Computed values

According to r²SCAN, Co7Ni (P-6m2) has a bulk modulus B_0 of 227 GPa. At the r²SCAN level, In3GaN4 (I-42m) shows a bulk modulus B_0 of 152 GPa. According to r²SCAN+rVV10, rhombohedral Sn2S3 (R-3m, no. 166) has a bulk modulus B_0 of 36 GPa. According to r²SCAN, cubic PdBe5 (F-43m, no. 216) has a bulk modulus B_0 of 152 GPa. At the r²SCAN level, CsBaSb (Pnma) shows a bulk modulus B_0 of 18 GPa. At the GGA-PBEsol level, tetragonal BaRu2Ge2 (I4/mmm, no. 139) shows a bulk modulus B_0 of 69 GPa. At the r²SCAN+U level, triclinic K5Ni6O12 (P1, no. 1) shows a bulk modulus B_0 of 50 GPa. According to r²SCAN, orthorhombic AlSnF5 (P212121, no. 19) has a bulk modulus B_0 of 26 GPa.